CaVP2O7 (P-1) was studied in r2SCAN+U, where its elastic stiffness C24 equals -1.6 GPa, its elastic stiffness C25 equals -0.6 GPa, its elastic stiffness C26 equals 13.3 GPa, its elastic stiffness C34 equals -13.3 GPa, its elastic stiffness C35 equals -3.5 GPa and its elastic stiffness C36 equals -15.7 GPa.

Within DFT-r2SCAN, Ti2FeCoRh2Al2 (P-4m2) is found to have an electric field gradient Vzz at Ti of -0.31 ×10²¹ V/m², a ηQ(Ti) of 1, an unsigned quadrupole coupling constant (QCC) of Ti of 1.83 MHz, a highest NQR transition frequency for Ti of 0.350 MHz, an electric field gradient Vzz at Fe of -0.37 ×10²¹ V/m² and a ηQ(Fe) of 0.00.